Calculated properties

[HSE06] Si dangling bond (backed by two O and one Si) with added Cl near the interface of SiO2 on Si(110), 1.4 Å into the a-SiO2 from interface 1 (remark: one site in one model; the site was built around H, so may be tight; a lower structure may be missing; not checked against measurements): chlorine binding energy (positive when bound, relative to the free atom) for a charge-conserving reaction at q = 0 = 4.05 eV, binding energy Eb with respect to a free Cl atom (EF at the Si VBM, Eb > 0 if bound) = 3.43 eV, E_bind (isolated Cl atom reference, EF = EV + Eg/2 of Si, > 0 if bound) = 3.99 eV, energy gained on binding a free chlorine atom when the Fermi level lies at the conduction band minimum of silicon = 4.05 eV